{"formula": "Co", "sg": "#194", "case": "[0001] step on the (10-10) surface, monolayer-high step on the unreconstructed (2-1-10) vicinal surface, 3.7 Å wide terraces with closely spaced top two planes, PBEsol minimum-energy edge termination with 7-fold coordinated Co as its least coordinated atom", "xc": "GGA-PBEsol", "remark": "such dipoles came out smaller than the few measured ones", "step dipole moment per repeat unit (positive when it reduces the work function) [D]": 0.153}